When gaseous PCl2(NHtBu)⁺ (doublet, cation of: (tert-butylamino)dichlorophosphine) is calculated with ωB97X-D3(BJ) (remark: the ion is at best metastable), the Hirshfeld spin population on the tert-butylamido ligand is 0.27.